orthorhombic BaAgAuSe2 in Cmme / r2SCAN+rVV10 / hull distance: 20 meV per atom / cohesive energy E_c: 3.93 eV/atom / mass per unit volume: 7.93 g/cc / heat of formation with spin-orbit effects included: -0.995 eV/atom